We ran DD-PBE0 on HSE06 geometries on an oxygen-site vacancy in rutile (TiO<sub>2</sub>) (charge +1, spin 1/2, about Cs symmetry, nucleus: Ti with 6 O at 1.87 to 2.02 Å, 2.82 Å from the atom with the most spin) (remark: hardly checked against measurements for such a metal; the defect's images may have set the spin's place; its structure isn't quite that of the measured centre; the orbital term is left out, and may be large) and found that its anisotropic HFCC b(⁴⁷Ti) in A∥ = A<sub>iso</sub> + 2b is -1.95 MHz.